* bare, unpassivated (101̄0) AlN, C atom (in C6O5W; bonded to O and W; one of 4 alike) of reacted W(CO)6 (split into C6O5W (on Al and N) and O (on Al)), coverage 1.08 per nm²: HSE06 ΔSCF on r2SCAN+rVV10 geometries (remark: its lab check passed, but had no case like this; other products may be lower; less sure, as electrons probably drifted into a level that the hole pulls down) core-level C 1s binding energy (from the vacuum level of the adsorbate-free surface, calibrated to one measured line) 292.16 eV
* a-InGaZnO (In:Ga:Zn = 1:3:6), O atom (bonded to 2 Ga and 2 Zn; to 2 Ga and 1 Zn without the defect; 3.98 Å from the defect) at an O vacancy holding two H (charge +2; as one H on metal and a hydroxyl; the missing O was bonded to 2 Ga and 1 Zn; nearest metals Ga at 1.8 Å, Ga at 1.9 Å, Zn at 2.6 Å, Zn at 3.2 Å and Ga at 3.4 Å): LAK on r2SCAN geometries (remark: such values missed their lab check; a learned potential made the glass) quadrupole coupling C_Q of ¹⁷O 4.00 MHz
* c-silicon, complex formed by substitutional boron and substitutional nitrogen (BSi–NSi), net spin 0 μB at charge 0 and 1 μB at charge -1: DD-r2SCAN (remark: from an extrapolated curve; such barriers missed their lab check, and real ones can be far lower) classical capture barrier from the configuration-coordinate curves (hole capture at charge -1) 1.35 eV
* H_i in amorphous InGaZnO₄ generated with a cooling rate of 270 K/ps, 168-atom sample no. 6: r2SCAN + transition-state theory (remark: a learned potential made the glass; the activation energy is too high, to judge by measurements) log10 of the defect's diffusivity in cm²/s (at 100 °C, Fermi level at the conduction band minimum, with trapping at charge -1) -19.1
* (101)-oriented α-cristobalite SiO₂ with 4.9 single surface silanol groups per square nanometer, etch step (*NH)Si(CH3)3 + HCl(g) → *NH2 + SiCl(CH3)3(g) (HCl breaking the last Si-N back bond), 1.63 nm² cell: HSE06-D3(BJ)//r2SCAN+rVV10 (remark: not checked against measurements) reaction energy (from the separated reactants to the separated products) -0.24 eV, reaction energy (from the separated reactants to the adsorbed products, before desorption) -0.76 eV, desorption energy of the gaseous product 0.52 eV
* Ru(0001), with a quarter layer of O in hcp hollows (2×2), C atom (bonded to 3 H and C; C-C 1.53 Å) of intact adsorbed ZnEt2, coverage 0.57 per nm²: r2SCAN ΔSCF on r2SCAN+rVV10 geometries (remark: not checked against measurements; at best metastable, as a reacted form is lower) core-level C 1s binding-energy shift (relative to C bonded to 3 H and C in gaseous ZnEt2, after adding the adsorbate-free surface's work function) -1.07 eV, initial-state part of the C 1s shift (relative to C bonded to 3 H and C in gaseous ZnEt2, after adding the adsorbate-free surface's work function) 0.78 eV, final-state (screening) part of the C 1s shift (relative to C bonded to 3 H and C in gaseous ZnEt2, after adding the adsorbate-free surface's work function) -1.85 eV
* β-Si₃N₄(0001) surface with 6.0 F and 6.0 NH per nm², Al atom (in C4H10Al; bonded to 2 C, and to 2 F of the surface) of reacted AlEt3 (split into C4H10AlF (with F from the slab, on F) and C2H5 (on Si)), coverage 0.67 per nm²: HSE06 ΔSCF on r2SCAN+rVV10 geometries (remark: not checked against measurements; other products may be lower) core-level Al 2p3/2 binding-energy shift (relative to Al bonded to 3 C in gaseous AlEt3) -0.01 eV
* 4H-silicon carbide [No. 186], complex formed by a silicon antisite on the carbon site and a silicon antisite on the carbon site (SiC–SiC), 4H polytype, charge 0, Cs symmetry: RPBE at r2SCAN's lattice mean distance from Si to 4 Si neighbours (for the defect's Si) 2.155 Å
* cubic boron arsenide, complex formed by carbon replacing arsenic and a boron vacancy (CAs–VB), charge -1, C3v symmetry, local vibrational mode: the highest of 5, 2-fold degenerate: HSE06 at r2SCAN's lattice (remark: the ground state's spin is unsure; another spin is lower in r2SCAN) harmonic wavenumber (64-site cell, one k-point) 900 cm-1
* atomic Si on the Al-terminated γ-TiAl(110) surface, indices of the four-atom cell, 1.5 Si atoms/nm², most stable site: rev-vdW-DF2 (remark: this method missed its lab check on pure metals; metastable, as a structure with a displaced host atom lies lower) adsorption energy (Si taken from solid Si, negative if exothermic) 0.09 eV
* Y2O3 [Ia-3], bixbyite-type structure, in shear on (011) along [100], other stresses relaxed: HSE06 on r2SCAN geometries (remark: on a coarse k-mesh that may miss the band edges) band gap (at r2SCAN's highest stress) 4.94 eV
* gas-phase dissociation W(CO)4(py)⁻ → W(CO)3(py)⁻ + CO, py: pyridine: ωB97M-V//ωB97X-D3(BJ) (remark: not checked against measurements) dissociation energy at 0 K 1.52 eV